Computed values

| Formula | Symmetry | Case | Theory | Solution energy of Au [eV] | Gold solution energy E_sol at saturation [eV] | Misfit volume of Au [Å³] |
|---|---|---|---|---|---|---|
| Hf3SiC | Cmcm | dilute Au solute | DFT (r2SCAN) | -0.41 | 0.31 | 5.6 |
| ordered TiGe0.25Si0.75 | P21/m | single gold impurity atom | DFT (r2SCAN) | 1.05 | 1.12 | 8.4 |
| Mo3N2 | R-3m | dilute Au solute | DFT (r2SCAN) | 1.83 | 1.83 | 2.4 |
| Hf5MoN6 | C2/m | dilute Au solute | DFT (r2SCAN) | 2.52 | 2.52 | 5.1 |
| zirconium carbide (Zr3C) | R-3m | single gold impurity atom | DFT (r2SCAN) | -1.23 | 0.33 | -7.2 |
| iron germanide (FeGe) | C2/m | single gold impurity atom | DFT (r2SCAN) | 0.25 | 0.25 | 4.7 |
| Co8Ga | I4/mmm | dilute Au solute | DFT (r2SCAN) | 0.75 | 0.81 | 4.3 |
| Co13Ga3 | Amm2 | dilute Au solute | DFT (r2SCAN) | 0.75 | 0.81 | 8.4 |